First-principles data

MACE-MPA-0 (machine-learned potential) predicts that monoclinic In₅GaN₃As₃ (space group Cm, monoclinic) has a lowest zone-center optical phonon frequency (negative if imaginary) of 35.82 cm-1.

GGA-PBEsol gives cubic AlYAg₂ (space group Fm-3m, cubic) a lattice constant a of 6.738 Å, a theoretical density of 7.202 g/cm^3 and a ⟨dNN⟩ of 2.917 Å.

r²SCAN gives Ti2MoIr2CoAl2 (space group P-4m2) (remark: doubtful; without LO-TO splitting) a highest Γ-point phonon frequency of 358 cm-1.

MACE-MPA-0 (machine-learned potential) gives monoclinic Mg₂HgZnSe₃S (space group Cm, monoclinic) (1.5 GPa) an average volume per atom of 25 Å³/atom.

PET-OMat-S (machine-learned potential) predicts that stannite Cu2CdGeSe4 (space group I-42m) (+1% biaxial strain in the (001) plane) has an average volume per atom of 24 Å³/atom.

rVV10 gives monoclinic SnReTe₄ (space group C2/m, monoclinic) an electronic DOS in a window of about ±0.2 eV centered on the Fermi energy of 0.682 states/eV per atom, a spin polarization ratio near the Fermi energy of 1.30 % and a maximum site-projected spin moment of 0.766 μB.

GGA-PBEsol predicts that GePb3 (space group Pmmn) (remark: without LO-TO splitting) has a highest Γ-point phonon frequency of 179 cm-1.

LDA gives tetragonal YV₂Ru₃ (space group P4/mmm, tetragonal) (9 GPa) an electronic DOS in a window of about ±0.2 eV centered on the Fermi energy of 0.868 states/eV per atom.